First-principles data

Crystal  System  Method  Remark  Transition-state energy (relative to the separated reactants) [eV]  Activation barrier (from the adsorbed state) [eV]
clean Cu(111) surface  reaction [C6H6N]* + Ru(dmpd)2 → dmpd* + [C6H6N]Ru(dmpd) (Ru(dmpd)2 = bis(2,4-dimethylpentadienyl)ruthenium) at a full inhibitor layer of aniline (bound by aniline → C6H6N* + ½ H2; 5.4 per nm²), 1.48 nm² supercell  rev-vdW-DF2//r2SCAN+rVV10  not checked against measurements; a surface atom is drawn up, over an unknown barrier; an inhibitor lifts off the surface, over an unknown barrier; from a constrained structure, not a true saddle  2.84  3.30